formula; space group; functional; Fe 3d orbital occupancy per atom; occupied Fe 3d band center relative to the valence band maximum [eV]; Sn 5s orbital occupancy per atom; occupied Sn 5s band center relative to the valence band maximum [eV]; Sn 5p orbital occupancy per atom; occupied Sn 5p band center relative to the valence band maximum [eV]
FeSnF6; C2/m, monoclinic; r2SCAN+U; 6.1; -3.33; 0.5; -9.50; 0.6; -6.86